Simulation summary

compound  symmetry  case  method  remark  result
InAlSe₃  C2/m  at 3 gigapascals  vdW-DF-cx  -  calculated electronic band gap 0.33 eV
ordered InP₀.₄Sb₀.₆  R3m  -  PBE0-1/3  -  calculated electronic band gap 0.90 eV
Cu2SnCl6  R3  -1.5% biaxial strain in the (0001) plane  HSE06+D3(BJ)  without LO-TO splitting  top zone-centre optical mode 316 1/cm
Pt₂CdGa₂  P3̄m1  -  r²SCAN  -  cell volume per atom 17.6 Å3/atom